| Formula | System | Method | Remark | Result |
|---|---|---|---|---|
| wurtzite GaN with Lu on 8.33% of the cation sites | (0001) film at -3% biaxial strain, one quasi-random Ga44Lu4N48 cell | r2SCAN+rVV10 | not checked against measurements | open-circuit longitudinal sound velocity along the c axis 7.75 km s⁻¹ |
| gas-phase dissociative electron attachment e⁻ + Sn(tBu)(NMe2)2 → Sn(tBu)(NMe2)⁻ + NMe2 | - | B2GP-PLYP-D3(BJ)//ωB97X-D3(BJ) | not checked against measurements | thermodynamic threshold energy at 0 K 0.59 eV |
| β-yttrium(III) fluoride | copper substitutional on yttrium | DD-RSH-CAM | this charge state isn't settled | shortest Cu–F bond length, q = -1 1.92 Å; Cu displacement from the ideal lattice site, charge state -1 0.80 Å; shortest Cu–F bond length, q = -2 2.32 Å; Cu displacement from the ideal lattice site, charge state -2 0.26 Å; shortest Cu–F bond length, q = -4 2.17 Å; Cu displacement from the ideal lattice site, charge state -4 1.14 Å |
| Mg and Ta co-doped wurtzite AlN (16.7% and 8.33% of cation sites, respectively) | (0001) film, equibiaxial strain +2%, one SQS realization (Al36Mg8Ta4N48), single polarization domain | DFT-LDA | not checked against measurements | piezoelectric tensor component e33 2.64 C/m2; piezoelectric tensor component e31 -0.55 C/m2; piezoelectric tensor component e15 -0.19 C/m2; piezoelectric stress constant e31,f of a clamped thin film -2.04 C/m2 |